DFT results

* a-SiO₂ slab with 4.1 surface OH per nm², reaction O-H* + SiMe3(NMe2) → O-SiMe3* + HNMe2 (SiMe3(NMe2) = (dimethylamino)trimethylsilane), 1.45 nm² surface unit cell: r²SCAN+rVV10 (remark: one patch of a glass that a learned potential made; the slab has a lower form) Si-O distance of the bond formed in the reaction, in the product geometry 1.68 Å